LDA run on rhombohedral KIrSe2 in No. 166 finished: conduction-band effective mass = 0.29 m₀